Calculated properties

According to r²SCAN+rVV10, a surface Hf atom (bonded to 3 O and 4 F, and to F of the adsorbate; 2.1 Å below the adsorbate-free surface's top heavy atom) beside intact adsorbed BF3 on fluorinated monoclinic HfO2(-111), with 18.3 F per nm² (coverage 0.76 per nm²) (remark: the surface is metastable, as it has a lower form; a bond of the surface opens) has a min. Hf-O bond distance of 1.97 Å, a longest Hf-O bond distance of 2.28 Å, a min. Hf-F bond distance of 2.03 Å, a longest Hf-F bond distance of 2.39 Å and a Hf(surface)-F(adsorbate) bond distance of 2.20 Å.